Simulation summary

At the PBEsol+SOC level, Ta substituting for Mg in MgB4 (Pnma) (1 in 8) (remark: doubtful: the moment doesn't fit the electron count, so bands are partly filled on this k-mesh) shows a total spin moment m<sub>s</sub> of the cell of 0.692 μB, a largest on-site spin moment of 0.294 μB and a magnitude of the largest atomic orbital magnetic moment of 0.117 μB. According to WC, ordered LaRh<sub>2</sub>Ga<sub>1.5</sub>Al<sub>0.5</sub> (C222) has an electronic density of states near the Fermi level (within about 0.4 eV) of 0.563 states/eV per atom. At the GFN1-xTB (tight binding) level, Pb6STeSe4 (#8) shows a volume per atom of 26.2 Å³/atom. According to DFT-PBEsol, TiVO4 (Pmc21) has a calculated electronic band gap of 0.00 eV. At the MACE-MPA-0 (machine-learned potential) level, the (11-20) surface of Sr2FeAuO6 (R-3) (5.6 Å film) (remark: not the ground state) shows a surface energy of 0.56 J/m2. At the r2SCAN0 level, a F dopant on an O site in FrCuO (Cmcm) (doped with 12.5% fluorine) shows a calculated width of the largest electronic gap close to E<sub>F</sub> of 1.637 eV and a calculated gap between the highest occupied and lowest unoccupied levels of 0.000 eV. At the EV93 level, an Al dopant on a Si site in MgLaRhSi<sub>2</sub> (I-4m2) (1 of 10 replaced) shows an electronic density of states near the Fermi level (within about 0.4 eV) of 0.559 states/eV per atom. According to DFT-PBEsol, the (100) surface of BaLaNO (Pca2<sub>1</sub>) (3.7 Å thick) has a surface energy of 0.60 J/m2. According to hybrid DFT (HSE06), cubic TbPd2Sn (110) (Fm-3m, #225) (t_film = 4.7 Å) has an electronic density of states near the Fermi level (within about 0.2 eV) of 0.463 states/eV per atom, a spin polarisation near the Fermi level of 9.51 % and a largest on-site spin moment of 6.055 μB. At the r2SCAN+D3(BJ)-ATM level, a K dopant on a Ba site in BaZrSiO<sub>5</sub> (C2/c) (1 of 4 replaced) shows a total spin moment m<sub>s</sub> of the cell of 1 μB and a largest on-site spin moment of 0.158 μB. At the TM level, an Al dopant on a Ge site in Ba<sub>2</sub>ZrGeO<sub>6</sub> (Fm-3m) (1 of 4 replaced) (remark: doubtful) shows a total spin moment m<sub>s</sub> of the cell of 0.325 μB and a largest on-site spin moment of 0.026 μB. At the TM level, a Cd dopant on an In site (site 1 of 2) in In<sub>3</sub>Ga<sub>2</sub>AlAs<sub>6</sub> (C2) (doped with 16.7% cadmium) shows a calculated width of the largest electronic gap close to E<sub>F</sub> of 0.398 eV and a calculated gap between the highest occupied and lowest unoccupied levels of 0.000 eV. At the DFT (r2SCAN) level, a neutral Ca vacancy in CaPt<sub>3</sub>P (Pm) (30 atoms per supercell) shows a mean radial displacement of the defect's first coordination shell (positive outward) of -0.039 Å and a maximum host-atom displacement of 0.207 Å. According to r2SCAN-L, a film, in (110) orientation, of Ga<sub>2</sub>NP (≈9-Å-thick layer with the outermost P substituted by Sb, indices in the ordered crystal's lattice basis) has an E<sub>vac</sub> − E<sub>VBM</sub> of 5.26 eV. At the vdW-DF-cx level, TiRu6Al5 (I4/mmm) shows an electronic density of states near the Fermi level (within about 0.4 eV) of 0.706 states/eV per atom. At the r2SCAN+D3(BJ)-ATM level, Cd substituting for Sn in ilmenite-type ZnSnO3 (R-3) (12.5% Cd) shows a total spin moment m<sub>s</sub> of the cell of 2 μB and a largest on-site spin moment of 0.246 μB. At the DFT (r2SCAN) level, ordered CaAl<sub>0.5</sub>Ga<sub>1.5</sub>B<sub>2</sub>O<sub>7</sub> (R3) shows an E<sub>f</sub> of -2.70 eV atom⁻¹. According to DFT-PBEsol, the (001) surface of AuCu2 (I41/amd) (23.0 Å film) has an electronic density of states near the Fermi level (within about 0.2 eV) of 0.308 states/eV per atom. According to DFT (r2SCAN), the (100) surface of Ti<sub>3</sub>Ge<sub>2</sub> (P4/mbm) (13.5 Å thick) has a vacuum work function of 3.91 eV. According to hybrid DFT (HSE06), a neutral Zn vacancy in CdZn<sub>2</sub>Se<sub>3</sub> (I-4m2) (30-atom supercell, elemental reference states) (remark: doubtful: it includes the strain energy of another functional's geometry) has a defect formation energy of 4.51 eV. According to r2SCAN+rVV10, a neutral Sn interstitial in PbCdSn<sub>2</sub>Se<sub>4</sub> (Pm) (32-atom supercell, elemental reference states) (remark: doubtful: the cells may differ in a second way, such as a distortion that only some of them made, so their differences needn't come from the stated change) has a defect formation energy of 1.21 eV. At the MACE-MPA-0 (machine-learned potential) level, the (100) surface of ErCo2Si2 (I4/mmm) (3.8 Å film) shows a surface energy of 1.90 J/m2. At the r2SCAN+D3(BJ) level, Ti5Zn2Al (I4/mmm) shows an electronic density of states near the Fermi level (within about 0.2 eV) of 0.983 states/eV per atom. According to DFT (LDA), MgAu<sub>5</sub>Ag<sub>2</sub> (C2/m) has an electronic density of states near the Fermi level (within about 0.4 eV) of 0.286 states/eV per atom. According to hybrid DFT (HSE06), the (001) surface of Ag<sub>8</sub>Sn (I4/mmm) (4.1 Å thick) has a vacuum work function of 4.14 eV. According to DFT (r2SCAN), the (110) surface of CoPt2Ni4 (C2/m) (10.0 Å film) has an electronic density of states near the Fermi level (within about 0.2 eV) of 1.033 states/eV per atom, a spin polarisation near the Fermi level of -71.54 % and a largest on-site spin moment of 2.151 μB. According to optB86b-vdW, a N dopant on an O site in RbAgO<sub>2</sub> (Pmmm) (1 of 16 replaced) has a total spin moment m<sub>s</sub> of the cell of 1 μB and a largest on-site spin moment of 0.583 μB. According to r2SCAN+D3(BJ), the (11-20) surface of SrPtO<sub>3</sub> (R-3) (5.5 Å thick) has a surface energy of 1.37 J/m2. At the HISS level, the (11-20) surface of SrCu2Se2 (P-3m1) (6.2 Å film) shows a calculated direct gap E<sub>g</sub>,dir of 2.258 eV. According to hybrid DFT (HSE06), the (010) surface of LaBiO<sub>2</sub>Se (P2<sub>1</sub>/m) (6.1 Å thick) has an average nearest-neighbor distance of 2.338 Å, a film thickness (nucleus to nucleus) of 4.065 Å and a closest atom–atom distance of 2.143 Å. At the HISS level, a 2D slab of La<sub>2</sub>GeI<sub>2</sub> (R-3m) (2-layer stack) shows a calculated direct gap E<sub>g</sub>,dir of 0.943 eV and a hole effective mass (harmonic mean over directions) of 0.599 m₀. According to DFT (r2SCAN), a neutral Sn interstitial in CaSnN2 (I-42d) (32-atom cell) has a maximum host-atom displacement of 1.194 Å.